amorphous indium-zinc oxide (1:3 In:Zn), O atom (bonded to 1 In and 3 Zn at 1.97 to 2.46 Å), defect-free quenched configuration #1 by r2SCAN with semicore states (remark: such values missed their lab check; a learned potential made the glass) -> quadrupole coupling C_Q of ¹⁷O 4.43 MHz
α-cristobalite SiO₂(101) surface with 4.9 single silanol groups per nm², Hf atom (in C12H16HfN; bonded to N and 10 C, and to O of the surface) of the adsorbed product of the step O-Hf(MeCp)2(OMe)* + NH3 → O-Hf(MeCp)2(NH2)* + MeOH (earlier: Hf(MeCp)2Me(OMe) binds at O-H and loses Me as CH4), surface coverage 0.61 nm⁻² by r2SCAN ΔSCF on r2SCAN+rVV10 geometries (remark: not checked against measurements; the product may have lower forms; less sure for a transition metal in a compound) -> core-level Hf 4f7/2 binding-energy shift (relative to Hf bonded to O and 11 C in gaseous Hf(MeCp)2Me(OMe)) 0.77 eV, initial-state part of the Hf 4f7/2 shift (relative to Hf bonded to O and 11 C in gaseous Hf(MeCp)2Me(OMe)) 1.31 eV, final-state (screening) part of the Hf 4f7/2 shift (relative to Hf bonded to O and 11 C in gaseous Hf(MeCp)2Me(OMe)) -0.54 eV